Simulation summary

Crystal & Symmetry & Case & Functional & Remark & Result \\
\hline
Al2PAs & P3m1 & In substituting for Al (next to 3 As and 1 P), 1 in 18 & PBEsol & - & a 3.952 Å; lattice parameter c 6.489 Å; average distance from the dopant site to its 4 nearest neighbors 2.559 Å; relative change in mean atomic volume 1.084 % \\
Zn$_{2}$SnGeN$_{4}$ & Pc & neutral vacancy on the N sublattice (VN) (site 4 of 4), supercell of 32 atoms & PBEsol+U & doubtful: the moment doesn't fit the electron count, so bands are partly filled on this k-mesh & total magnetic moment per cell 0.624 μ_B; highest spin moment of any atom 0.103 μ_B \\